With harmonic transition-state theory on r²SCAN+rVV10//rev-vdW-DF2, we obtain for the reaction CH3CH2I* → C2H5* + I* on Ru(0001) precovered with 4.9 C2H5 per nm² (1.02 nm² cell) (remark: the same calculation in rev-vdW-DF2 missed its lab check on clean surfaces' barriers; the layer has a lower arrangement that the search missed; the program warned about an electronic state; the search may have missed a lower arrangement of the layer) a log10 of the forward rate constant in s⁻¹ (200 °C) of 10.1, a log10 of the forward rate constant in s⁻¹ (300 °C) of 10.6, a log10 of the forward rate constant in s⁻¹ (400 °C) of 10.9 and a log10 of the backward rate constant in s⁻¹ (300 °C, per site at unit coverages) of -4.0.
With harmonic transition-state theory on RPBE//rev-vdW-DF2, we obtain for the reaction CH3CH2OH* → CH2CH2OH* + H* on Mo(110) precovered with 1.7 C6H6 per nm² (1.75 nm² cell) (remark: the reactant is unbound in this method, so this means little) a log10 of the forward rate constant in s⁻¹ (200 °C) of 4.8, a log10 of the forward rate constant in s⁻¹ (300 °C) of 6.1 and a log10 of the forward rate constant in s⁻¹ (400 °C) of 7.0.
With harmonic transition-state theory on RPBE//rev-vdW-DF2, we obtain for the reaction SiH3Cl* → SiH2Cl* + H* on Ni/Si-terminated NiSi(111) precovered with 2.6 PF3 per nm² (1.16 nm² cell) (remark: an adsorbed state may be short-lived; the reactant is unbound in this method, so this means little) a log10 of the forward rate constant in s⁻¹ (200 °C) of 5.8, a log10 of the forward rate constant in s⁻¹ (300 °C) of 6.9 and a log10 of the forward rate constant in s⁻¹ (400 °C) of 7.7.
With harmonic transition-state theory on r²SCAN+rVV10//rev-vdW-DF2, we obtain for the surface reaction Al(CH3)3* → Al(CH3)2* + CH3* on the (111) facet of Rh precovered with 1.3 acac nm⁻² (1.57 nm² cell, acac: acetylacetonate) (remark: the same calculation in rev-vdW-DF2 missed its lab check on clean surfaces' barriers; the slab's lower magnetic state isn't used; may be too fast, as any rise to the separated fragments isn't counted) a log10 of the forward rate constant in s⁻¹ (200 °C) of 12.7, a log10 of the forward rate constant in s⁻¹ (300 °C) of 12.7, a log10 of the forward rate constant in s⁻¹ (400 °C) of 12.7 and a log10 of the reaction probability per collision from the gas (300 °C, if the layer doesn't block it) of 0.0.
With harmonic transition-state theory on optB88-vdW//rev-vdW-DF2, we obtain for the reaction Ni(CH3CH(CH2)CH3)(tmeda)Cl* → Ni(tmeda)Cl* + CH3CH(CH2)CH3* on Al-terminated NiAl(100) (tmeda: tetramethylethylenediamine) (remark: the same calculation in rev-vdW-DF2 missed its lab check on barriers; no saddle, as the path falls straight to the products; further bonds break past the saddle) a log10 of the forward rate constant in s⁻¹ (200 °C) of 9.8, a log10 of the forward rate constant in s⁻¹ (300 °C) of 10.3, a log10 of the forward rate constant in s⁻¹ (400 °C) of 10.6 and a log10 of the backward rate constant in s⁻¹ (300 °C, per site at unit coverages) of -17.7.
Calculations on the reaction Ir(Cp)* + H* → Ir* + CpH* on Ir(100) with harmonic transition-state theory on RPBE//rev-vdW-DF2 (remark: only an estimate, as no saddle converged) yield a log10 of the forward rate constant in s⁻¹ (200 °C, per site at unit coverages) of -14.8, a log10 of the forward rate constant in s⁻¹ (300 °C, per site at unit coverages) of -10.1, a log10 of the forward rate constant in s⁻¹ (400 °C, per site at unit coverages) of -6.7 and a log10 of the backward rate constant in s⁻¹ (300 °C, per site at unit coverages) of 1.3.